* Al₃P₂As (112̄0) in No. 156, d_slab = 3.9 Å: LDA (remark: doubtful: it includes the strain energy of another functional's geometry) specific surface energy 0.8 J/m2
* PtPd₂Bi₃ (112̄0) in No. 167, d_slab = 3.7 Å: PBE (remark: doubtful: it includes the strain energy of another functional's geometry) specific surface energy 0.6 J/m2